{"compound": "Ni_n (n = 6) on bare rutile-phase TiO2(110)", "system": "lowest heaped or upright form", "method": "r2SCAN+rVV10", "remark": "depends on the slab's thickness", "minimum Ni-Ni interatomic distance in the cluster [angstrom]": 2.27, "shortest distance to a surface O atom [angstrom]": 1.98, "total Bader charge of the cluster [e]": 1.47, "total Hirshfeld spin moment of the cluster [μB]": 5.2, "energy to detach the cluster from the support with its shape held frozen (positive if bound) [eV]": 7.19}